## diamond cubic Si (space group Fd-3m), In on Si's site next to interstitial C, net spin 1 μB at charge 0 and 0 μB at charge -1
DD-r²SCAN results
remark: such values missed their lab check
PL band width W(0 K) for electron capture by the 0 state: 0.13 eV
FWHM at 0 K of the luminescence from hole capture by a centre of charge -1: 0.13 eV

## m-HfO2, hydrogen-tungsten pair (H_i–W_Hf), spin-polarized, total moment 1 μB at charge state +2 and 2 μB at charge state +1, not the lowest-energy structure but a metastable one at charge state +1
HISS results
remark: the pair isn't bound at some charges; such values missed their lab check
PL band width W(0 K) for electron capture by the +2 state: 0.59 eV

## anatase TiO2, yttrium dopant on a titanium site (Y_Ti), M_tot = 2 μ_B at q = +1, M_tot = 1 μ_B at q = 0
HISS results
remark: the same atoms are lower as another defect; such values missed their lab check
PL band width W(0 K) for electron capture by the +1 state: 0.62 eV

## alpha-quartz SiO2 (space group P3221), P on Si's site next to Sn on Si's site, net spin 1 μB at charge 0 and 0 μB at charge -1, in a metastable form at charge -1
HSE06 results
remark: such values missed their lab check
PL band width W(0 K) for electron capture by the 0 state: 0.60 eV
FWHM at 0 K of the luminescence from hole capture by a centre of charge -1: 0.59 eV